Calculated properties

Within DD-PBE0 on HSE06 geometries, Mo incorporated on the Zn sublattice (Mo(Zn)) in wurtzite zinc oxide [P6_3mc, no. 186] (charge +2, spin 1, about C3v symmetry, nucleus: Zn with 4 O at 1.93 to 2.05 Å, 3.36 Å from the atom with the most spin, mean of 6 alike) is found to have a quadrupole coupling eQVzz/h of ⁶⁷Zn of 20.0 MHz and a net spin on the atom (in its Voronoi cell) of 0.002 electrons. Within HSE, W incorporated on the Ga sublattice (W(Ga)) in monoclinic InGaZnO4 (IGZO) [P2/m, no. 10] (Ga and Zn ordered in rows, charge +2, spin 1/2, about Cs symmetry, nucleus: Zn with 4 O at 1.92 to 2.06 Å, 3.3 Å from the atom with the most spin, mean of 2 alike) (remark: sensitive to the k-mesh) is found to have a quadrupole coupling eQVzz/h of ⁶⁷Zn of 14.3 MHz, a field-gradient asymmetry η of 0.62 and a net spin on the atom (in its Voronoi cell) of 0.001 electrons. Within DD-PBE0 on HSE06 geometries, a complex of Zn incorporated on the Ga sublattice and an interstitial H atom (Zn(Ga)–H(i)) in monoclinic gallium oxide (charge +1, spin 1/2, on the Ga site with 4 O at a mean 1.84 Å, about C1 symmetry, nucleus: Zn with 4 O at 1.84 to 2.04 Å, part of the defect, 2.01 Å from the atom with the most spin) is found to have a quadrupole coupling eQVzz/h of ⁶⁷Zn of -37.5 MHz and a net spin on the atom (in its Voronoi cell) of 0.003 electrons. Within HSE, a complex of Zn incorporated on the In sublattice and Zn incorporated on the In sublattice (Zn(In)–Zn(In)) in bixbyite indium oxide (charge -1, spin 1/2, on the In site with 6 O at a mean 2.18 Å and the In site with 6 O at a mean 2.19 Å, about C1 symmetry, nucleus: Zn with 6 O at 2.07 to 2.25 Å, part of the defect, 2.07 Å from the atom with the most spin) (remark: this charge is never the stable one; the sign means little, as η is near 1) is found to have a quadrupole coupling eQVzz/h of ⁶⁷Zn of 10.4 MHz and a field-gradient asymmetry η of 0.98.